Meep, on r²SCAN run on HfTaC2 (No. 141) finished: contrast of the reticle's dense line/space pattern = 95.8 %, mask's best-focus shift between two pitches = 6.0 nm
Meep, on r²SCAN run on W2FeB2 (Immm) finished: contrast of the reticle's dense line/space pattern = 94.9 %, mask's best-focus shift between two pitches = 5.5 nm